- (110)-oriented Ru₄FeGa₅ surface (space group P4/mmm, No. 123), 8.4 Å thick film: HSE06 net spin moment 0.39 μB per atom
- BaGa (space group P63/mmc), (11-20) surface, 16.8 Å film: HSE06 (remark: doubtful) N(E) within ~0.2 eV of EF 0.971 states/eV per atom